Relaxed structures from a DFT study of the aqueous cleavage of the Ti-O bond of Ti(OH)3-OTi(OH)3 (a cluster model of TiO2) by H3PO4; 2 further explicit waters

They can include metastable forms and fragments. Learned potentials proposed many of the starting structures.

The reactants' complex (13 H, 13 O, 1 P and 2 Ti atoms, singlet), relaxed in B3LYP-D4 in a continuum of water:
29
pbc="F F F"
O -2.256 2.874 -2.64
Ti -1.149 1.877 -1.59
O -2.005 0.954 -0.261
O 0.049 2.964 -0.793
O -0.267 0.6 -2.557
Ti 1.098 -0.553 -2.333
O 2.475 0.3 -1.544
O 0.474 -1.824 -1.093
O 1.697 -1.3 -3.869
O 0.981 -1.041 1.38
P 0.897 0.484 1.752
O 1.524 0.583 3.173
O -0.615 0.865 1.943
O 1.607 1.375 0.784
O -2.232 -1.667 -0.566
O 0.697 -0.999 5.033
H -3.15 2.619 -2.919
H -2.2 -0.023 -0.399
H 0.677 2.506 -0.174
H 2.27 0.735 -0.673
H 0.761 -2.75 -1.162
H 1.194 -1.389 -4.696
H 0.761 -1.316 0.435
H 1.175 -0.052 3.891
H -1.172 0.918 1.095
H -1.288 -1.813 -0.811
H -2.743 -1.947 -1.341
H 1.012 -1.907 4.889
H -0.272 -1.072 5.045

The products' complex (13 H, 13 O, 1 P and 2 Ti atoms, singlet), relaxed in B3LYP-D4 in a continuum of water:
29
pbc="F F F"
O 1.069 1.883 -4.119
Ti 0.364 1.164 -2.606
O -0.409 -0.485 -2.976
O 1.714 0.867 -1.381
O -0.822 2.253 -1.878
Ti -0.029 0.552 1.862
O 1.189 1.742 1.176
O 0.536 -0.152 3.368
O -1.652 1.384 2.056
O -0.372 -2.443 -1.267
P 0.484 -2.083 0
O 1.897 -1.582 -0.483
O 0.615 -3.262 0.893
O -0.221 -0.855 0.657
O -2.908 1.927 -0.327
O 1.088 -2.68 3.519
H 0.718 2.667 -4.571
H -0.667 -0.748 -3.875
H 1.598 1.282 -0.489
H 2.022 1.956 1.629
H 0.756 -1.141 3.5
H -2.216 1.274 2.839
H -0.424 -1.702 -1.96
H 1.89 -0.656 -0.894
H -1.641 2.117 -1.302
H -3.415 1.141 -0.583
H -2.527 1.713 0.559
H 0.452 -3.17 4.064
H 0.908 -2.963 2.586

An intermediate (13 H, 13 O, 1 P and 2 Ti atoms, singlet), relaxed in B3LYP-D4 in a continuum of water:
29
pbc="F F F"
O 0.691 0.903 3.064
Ti -0.32 -0.655 2.904
O 0.846 -1.986 2.63
O -1.362 -0.917 4.369
O -1.365 -0.487 1.424
Ti -1.427 -0.171 -0.366
O -3.097 0.552 -0.471
O -1.193 -1.922 -0.907
O -1.288 0.252 -2.605
O 0.102 0.957 -0.397
P 1.614 1.28 -0.44
O 2.032 1.761 1
O 2.385 -0.059 -0.757
O 1.987 2.314 -1.444
O 1.36 -2.366 0.016
O -0.115 2.591 -3.188
H 0.358 1.664 3.567
H 1.106 -2.233 1.701
H -1.173 -1.554 5.078
H -3.515 0.811 -1.309
H -1.334 -2.172 -1.835
H -2.103 0.163 -3.122
H -0.889 1.134 -2.852
H 1.511 1.393 1.787
H 1.996 -0.924 -0.418
H 0.455 -2.377 -0.383
H 1.828 -3.141 -0.332
H 0.693 2.555 -2.617
H 0.217 2.635 -4.098

An intermediate (13 H, 13 O, 1 P and 2 Ti atoms, singlet), relaxed in B3LYP-D4 in a continuum of water:
29
pbc="F F F"
O 1.612 3.159 0.229
Ti -0.099 3.226 0.697
O -0.464 4.689 1.687
O -1.184 3.256 -0.755
O -0.562 1.657 1.72
Ti -1.125 -0.202 0.936
O -0.477 -1.326 1.969
O -2.881 0.06 1.518
O -1.919 -1.389 -0.629
O 2.481 -0.831 -0.244
P 1.551 0.062 -1.159
O 1.267 -0.757 -2.486
O 2.28 1.317 -1.511
O 0.211 0.283 -0.445
O 1.239 -2.965 0.68
O -0.047 -2.94 -1.71
H 1.947 2.504 -0.463
H 0.201 5.222 2.156
H -1.013 2.699 -1.533
H 0.603 -2.49 1.277
H -3.442 0.71 1.065
H -2.717 -1.896 -0.408
H -1.291 -2.016 -1.088
H 0.778 -1.615 -2.325
H 0.444 -3.198 -0.891
H 2.067 -1.675 0.116
H 1.702 -3.624 1.219
H -0.217 -3.748 -2.217
H -0.946 1.829 2.597

An intermediate (13 H, 13 O, 1 P and 2 Ti atoms, singlet), relaxed in B3LYP-D4 in a continuum of water:
29
pbc="F F F"
O 3.854 1.399 -1.917
Ti 2.582 0.627 -0.886
O 2.363 -1.128 -1.25
O 2.878 0.872 0.918
O 0.945 1.361 -1.223
Ti -0.773 0.915 -0.881
O -0.367 -0.803 -2.056
O -1.605 2.069 -2.006
O -2.674 -0.123 -0.799
O -0.407 -0.369 0.739
P -0.625 0.743 1.803
O -1.639 0.479 2.862
O 0.751 1.09 2.496
O -1.014 1.896 0.798
O 1.241 -2.514 0.71
O -3.656 -0.851 1.553
H 4.43 0.951 -2.558
H 2.059 -1.747 -0.518
H 3.691 1.252 1.29
H 0.563 -1.116 -1.971
H -2.55 2.27 -2.095
H -2.988 -0.421 2.142
H -3.055 -0.448 0.073
H -0.944 -1.57 -1.905
H 1.559 1.045 1.9
H 0.603 -1.769 0.842
H 1.764 -2.551 1.526
H -3.412 0.243 -1.31
H -3.574 -1.801 1.724

An intermediate (13 H, 13 O, 1 P and 2 Ti atoms, singlet), relaxed in B3LYP-D4 in a continuum of water:
29
pbc="F F F"
O -2.226 1.018 -2.376
Ti -1.531 0.138 -0.939
O -0.359 -1.184 -2.218
O -2.433 0.837 0.553
O -0.025 1.043 -0.63
Ti 1.653 0.795 0.096
O 3.575 0.253 1.08
O 1.965 -0.677 -1.051
O 2.592 2.181 -0.646
O 1.259 1.879 1.788
P 0.664 0.717 2.641
O -0.912 0.902 2.757
O 1.208 0.557 4.014
O 0.948 -0.453 1.634
O -1.038 -1.525 0.342
O -3.137 -1.329 -1.301
H -2.984 0.764 -2.924
H -0.348 -0.912 -3.149
H -1.445 0.897 1.906
H 3.605 -0.625 1.495
H 2.642 -1.351 -0.886
H -3.328 0.526 0.762
H -3.366 -1.938 -0.58
H 4.363 0.311 0.516
H 0.588 -1.113 -1.89
H -0.282 -1.238 0.938
H -0.739 -2.33 -0.109
H 3.068 2.868 -0.154
H -3.978 -1.011 -1.668

An intermediate (13 H, 13 O, 1 P and 2 Ti atoms, singlet), relaxed in B3LYP-D4 in a continuum of water:
29
pbc="F F F"
O 2.909 -0.986 -0.864
Ti 2.097 0.476 -1.677
O 1.956 1.824 -0.378
O 3.012 1.031 -3.132
O 0.422 0.05 -1.995
Ti -1.188 -0.197 -1.018
O -2.748 0.034 0.429
O -2.357 0.575 -2.198
O -1.564 -1.926 -1.467
O 1.947 -1.576 1.56
P 0.687 -0.656 1.852
O 0.042 -1.085 3.124
O 1.232 0.827 2.024
O -0.195 -0.702 0.608
O -0.81 1.91 -0.302
O -2.652 -1.2 2.767
H 3.855 -1.169 -0.984
H 2.36 -1.408 0.66
H 2.672 1.155 -4.033
H -3.66 0.026 0.102
H -2.719 1.473 -2.15
H -2.913 -2.132 2.705
H -1.104 -2.668 -1.044
H -2.729 -0.467 1.301
H 1.567 1.24 1.179
H -1.144 2.068 0.594
H 0.155 2.103 -0.266
H 2.549 2.593 -0.362
H -1.681 -1.213 2.966

An intermediate (13 H, 13 O, 1 P and 2 Ti atoms, singlet), relaxed in B3LYP-D4 in a continuum of water:
29
pbc="F F F"
O 3.433 0.887 -1.037
Ti 1.809 0.678 -0.992
O -0.718 0.553 -1.443
O 1.172 2.071 0.154
O 1.593 -0.81 0.342
Ti -0.066 -1.818 0.905
O -0.396 -2.235 -0.943
O 0.485 -3.126 1.732
O -2.22 -2.052 1.175
O -1.116 1.95 1.192
P -1.431 0.858 2.269
O -1.136 1.634 3.634
O -2.849 0.389 2.171
O -0.418 -0.291 2.155
O 1.412 1.75 -2.811
O 1.534 -1.022 -2.34
H -0.137 2.02 0.832
H 0.468 1.939 -2.949
H 1.805 2.663 0.587
H -0.758 -3.092 -1.216
H -0.964 -0.393 -1.438
H -2.709 -2.309 0.377
H -2.647 -1.219 1.518
H -1.334 1.123 4.438
H 1.264 -0.826 -3.251
H -1.225 0.961 -0.721
H 1.894 2.579 -2.965
H 0.828 -1.615 -1.951
H 2.427 -1.246 0.578

The products' complex (13 H, 13 O, 1 P and 2 Ti atoms, singlet), relaxed in B3LYP-D4 in a continuum of water:
29
pbc="F F F"
O 0.425 2.295 -4.122
Ti 0.019 1.321 -2.642
O -0.888 -0.235 -3.152
O 1.577 0.823 -1.811
O -0.971 2.249 -1.493
Ti 0.059 0.44 1.694
O 1.597 1.077 0.874
O 0.335 1.028 3.401
O -1.093 1.789 1.102
O -0.87 -2.383 -1.63
P 0.178 -2.059 -0.493
O 1.567 -1.785 -1.213
O 0.314 -3.201 0.453
O -0.264 -0.737 0.154
O -1.807 -0.551 2.447
O 0.959 -1.417 2.456
H -0.067 3.082 -4.409
H -0.957 -1.609 -2.275
H 1.659 1.014 -0.834
H 2.2 1.669 1.351
H 0.735 0.581 4.162
H -1.995 1.82 1.458
H -1.036 -0.427 -4.092
H 1.652 -0.847 -1.552
H -1.06 2.092 -0.502
H -2.054 -1.351 1.955
H -1.794 -0.809 3.383
H 0.755 -2.233 1.936
H 0.827 -1.637 3.391

The products' complex (13 H, 13 O, 1 P and 2 Ti atoms, singlet), relaxed in B3LYP-D4 in a continuum of water:
29
pbc="F F F"
O -1.2 1.771 -2.84
Ti -0.365 0.989 -1.677
O -0.115 -0.892 -2.532
O 0.043 2.488 -0.246
O -1.769 0.345 -0.53
Ti -0.156 -0.08 2.609
O 1.046 1.167 1.918
O -0.085 -0.201 4.407
O -1.774 0.504 2.126
O -1.791 -2.21 0.202
P -0.322 -2.689 0.601
O 0.606 -2.462 -0.584
O -0.405 -4.073 1.146
O 0.13 -1.673 1.751
O 1.624 0.021 -0.537
O 1.517 1.645 -2.605
H 0.101 -1.608 -1.845
H -0.833 -1.225 -3.093
H 0.415 2.141 0.61
H 1.728 1.592 2.465
H 0.428 -0.843 4.926
H -1.869 0.543 1.127
H -1.815 -1.263 -0.129
H 0.607 3.229 -0.522
H -2.664 0.564 -0.835
H 1.65 0.379 0.374
H 1.431 -0.942 -0.438
H 1.58 1.675 -3.573
H 2.258 1.106 -2.277

The reactants' complex (13 H, 13 O, 1 P and 2 Ti atoms, singlet), relaxed in B3LYP-D4 in a continuum of water:
29
pbc="F F F"
O -3.096 2.362 -1.552
Ti -1.962 1.475 -0.436
O -2.858 0.454 0.83
O -0.955 2.585 0.544
O -0.913 0.371 -1.422
Ti 0.585 -0.55 -1.819
O 1.739 0.382 -0.257
O -0.125 -1.837 -2.916
O 0.376 -1.947 -0.217
O 0.274 -1.428 2.316
P 0.04 -0.042 2.843
O 0.626 -0.023 4.332
O -1.504 0.243 3.095
O 0.645 1.08 2.023
O 2.503 -1.714 -2.01
O 1.386 0.611 -2.996
H -3.45 3.249 -1.376
H -3.478 -0.257 0.601
H -0.314 2.126 1.166
H 1.319 0.631 0.622
H 0.417 -2.5 -3.372
H -0.325 -2.601 -0.361
H 0.348 -1.701 0.765
H 0.617 0.85 4.76
H -2.053 0.295 2.255
H 3.308 -1.191 -1.863
H 2.552 -2.448 -1.375
H 2.088 0.352 -3.612
H 2.21 1.17 -0.568
